r2SCAN+rVV10 predicts that the band of the scissor of SiH2 bonded to Ge and Si (one mode per cell) at the reacting site after the step Si2H6(g) → Si2H5* + H* (at two bonded surface atoms (bare Ge and bare Ge)) on H-terminated Si(110) (apart from the reaction site) (computational cell 1.3 nm² in area) (remark: the product may have lower forms) has a harmonic wavenumber of 910 cm-1 and a harmonic wavenumber after deuteration (H → D) of 663 cm-1. HSE06 at r2SCAN's lattice predicts that the C-O pair (C_Al–O_i) in sapphire (Al2O3) (charge -3, C1 symmetry, local vibrational mode: the 2nd highest of 3, mainly a stretch of O-C) (remark: its lab check passed, but had no case like this) has a harmonic wavenumber of 1597 cm-1. rev-vdW-DF2 predicts that the band of the Si-O stretch of OH bonded to Si (mixed with the motion of the slab's own bonds; 2 modes per cell) at the reacting site before the step Hf-O-H* + SiCl4 → Hf-O-SiCl3* + HCl (earlier: HfCl4 binds at O-H and loses Cl as HCl, then H2O replaces the grafted group's Cl with OH, releasing HCl (three times)) on α-cristobalite SiO2(101) with 4.9 single silanols per nm² (1.6 nm² cell) (remark: such values missed their lab check in r2SCAN+rVV10) has a harmonic band position averaged over modes with intensities as weights of 919 cm-1. r2SCAN+rVV10 predicts that the band of the O-H stretch of hydrogen-bonded OH bonded to two Hf (the higher in wavenumber of 2 such; one mode per cell) at the reacting site after the step O-H* + HfI4 → O-HfI3* + HI on (-111) facet of monoclinic HfO2 hydroxylated to 2.3 terminal and 2.3 bridging OH sites per nm² (computational cell 1.3 nm² in area) (remark: such values missed their lab check in r2SCAN+rVV10; the product may have lower forms) has a harmonic wavenumber of 3545 cm-1 and a harmonic wavenumber after deuteration (H → D) of 2582 cm-1. DFT-PBEsol predicts that the band of the symmetric P-H stretch of PH2 bonded to Ge (one mode per cell) at the reacting site after the step PH3(g) → PH2* + H* (at two bonded surface atoms (bare Ge and bare Ge)) on otherwise H-covered Ge(110) (1.4 nm² cell) (remark: the product may have lower forms) has a harmonic wavenumber of 2260 cm-1. DFT-PBEsol predicts that the band of the symmetric N-H stretch of hydrogen-bonded NH2 bonded to Si (one mode per cell) at the reacting site after the step Mo(CO)6 → Mo(CO)5* + CO on β-Si3N4(0001) with 6.0 NH2 and 6.0 NH per nm² (1.5 nm² cell) (remark: such values missed their lab check in r2SCAN+rVV10; the product may have lower forms) has a harmonic wavenumber of 3364 cm-1. RPBE at r2SCAN's lattice gives the N-Si pair (N_O–Si_Ga) in InGaZnO4 (P2/m) (Ga and Zn ordered in rows, charge +2, C1 symmetry, local vibrational mode: the 2nd highest of 3) (remark: its lab check passed, but had no case like this) a harmonic wavenumber of 888 cm-1.